Computed values

Hf₃Ir₃Co₃AlIn₂ [#44]; r2SCAN meta-GGA; K0: 185 GPa
CuInCl4 [I-4]; DFT-LDA; K0: 28 GPa
HfIr2In [I4/mmm]; PET-MAD-S 1.6 (machine-learned potential); K0: 206 GPa
Mn5Si [P-62m]; DFT (PBEsol); K0: 294 GPa
Ca12SnSi3O4 [Im-3m]; DFT (PBEsol); K0: 64 GPa
Au₂BrI [#101]; PET-OMat-S+D3(BJ) (machine-learned potential); K0: 18 GPa
Sc7Co2Se2 [Imm2]; MACE-MPA-0 (machine-learned potential); K0: 81 GPa
Hg₂MgZnSe₄ [#82]; WC; K0: 54 GPa
Si₄GeSn₃ [#156]; GFN1-xTB (tight binding); K0: 66 GPa
MoCo₄ [#12]; DFT (PBEsol); K0: 250 GPa
BaCuGa₂ [#63]; r2SCAN meta-GGA; K0: 52 GPa
CrCu₈ [#139]; DFT (PBEsol); K0: 159 GPa
InGaAl₂B₂As₆ [#6]; PET-OMat-S (machine-learned potential); K0: 72 GPa
LaRuNAs [#129]; PET-OMat-S (machine-learned potential); K0: 139 GPa
PdCuSn [I4/mmm]; DFT (PBEsol); K0: 133 GPa
YAgS₂ [#113]; DFT (PBEsol); K0: 71 GPa